DFT results

Q: What does r2SCAN meta-GGA give for Cu3FeCr8Se16 (#115)?
A: The average QTAIM atomic volume of Cu is 15.0 Å^3, the average QTAIM atomic volume of Fe is 13.8 Å^3, the average QTAIM atomic volume of Cr is 10.6 Å^3 and the average QTAIM atomic volume of Se is 26.3 Å^3.

Task: estimate the r2SCAN meta-GGA result for Ca4RuSn (#15).
Answer: average QTAIM atomic volume of Ca 17.7 Å^3, average QTAIM atomic volume of Ru 40.3 Å^3 and average QTAIM atomic volume of Sn 64.8 Å^3

Q: What does r2SCAN meta-GGA give for SrMg3Ag2 (#191)?
A: The average QTAIM atomic volume of Sr is 21.8 Å^3, the average QTAIM atomic volume of Mg is 11.6 Å^3 and the average QTAIM atomic volume of Ag is 44.1 Å^3.

Q: What does r2SCAN+U+rVV10 give for Cs2TlVI6 (#12)?
A: The average QTAIM atomic volume of Cs is 43.1 Å^3, the average QTAIM atomic volume of Tl is 30.1 Å^3, the average QTAIM atomic volume of V is 11.7 Å^3 and the average QTAIM atomic volume of I is 51.1 Å^3.

Task: estimate the r2SCAN meta-GGA result for Ba2Mg3AlSn4 (#115).
Answer: average QTAIM atomic volume of Ba 29.8 Å^3, average QTAIM atomic volume of Mg 8.2 Å^3, average QTAIM atomic volume of Al 20.4 Å^3 and average QTAIM atomic volume of Sn 45.7 Å^3

Task: estimate the r2SCAN meta-GGA result for Ba2(PO4)Br (#14).
Answer: average QTAIM atomic volume of Ba 26.3 Å^3, average QTAIM atomic volume of P 2.8 Å^3, average QTAIM atomic volume of O 16.4 Å^3 and average QTAIM atomic volume of Br 46.5 Å^3

Q: What does r2SCAN meta-GGA give for Au2Ga (#36)?
A: The average QTAIM atomic volume of Au is 19.6 Å^3 and the average QTAIM atomic volume of Ga is 12.4 Å^3.

Task: estimate the r2SCAN meta-GGA result for Ca4PtAu (P4/mmm).
Answer: average QTAIM atomic volume of Ca 17.2 Å^3, average QTAIM atomic volume of Pt 53.0 Å^3 and average QTAIM atomic volume of Au 54.4 Å^3

Q: What does r2SCAN meta-GGA give for VRhGa2 (#225)?
A: The average QTAIM atomic volume of V is 11.0 Å^3, the average QTAIM atomic volume of Rh is 18.4 Å^3 and the average QTAIM atomic volume of Ga is 13.3 Å^3.

Task: estimate the r2SCAN meta-GGA result for Nb2V3Ni (#166).
Answer: average QTAIM atomic volume of Nb 16.4 Å^3, average QTAIM atomic volume of V 12.8 Å^3 and average QTAIM atomic volume of Ni 15.6 Å^3

Task: estimate the r2SCAN+rVV10 result for PdSe2I6 (#2).
Answer: average QTAIM atomic volume of Pd 19.8 Å^3, average QTAIM atomic volume of Se 24.9 Å^3 and average QTAIM atomic volume of I 42.2 Å^3

Q: What does r2SCAN meta-GGA give for Ca2PdP2 (#12)?
A: The average QTAIM atomic volume of Ca is 13.7 Å^3, the average QTAIM atomic volume of Pd is 23.2 Å^3 and the average QTAIM atomic volume of P is 25.9 Å^3.

Task: estimate the r2SCAN meta-GGA result for Mn2ZnGa (I4/mmm).
Answer: average QTAIM atomic volume of Mn 12.8 Å^3, average QTAIM atomic volume of Zn 14.4 Å^3 and average QTAIM atomic volume of Ga 16.2 Å^3

Q: What does r2SCAN+rVV10 give for YCuMgTe3 (#11)?
A: The average QTAIM atomic volume of Y is 16.7 Å^3, the average QTAIM atomic volume of Cu is 14.2 Å^3, the average QTAIM atomic volume of Mg is 6.6 Å^3 and the average QTAIM atomic volume of Te is 40.5 Å^3.

Q: What does r2SCAN meta-GGA give for Y2ScCu (#99)?
A: The average QTAIM atomic volume of Y is 26.9 Å^3, the average QTAIM atomic volume of Sc is 18.3 Å^3 and the average QTAIM atomic volume of Cu is 27.9 Å^3.

Q: What does r2SCAN meta-GGA give for LaPtIn5 (#123)?
A: The average QTAIM atomic volume of La is 22.9 Å^3, the average QTAIM atomic volume of Pt is 25.6 Å^3 and the average QTAIM atomic volume of In is 24.8 Å^3.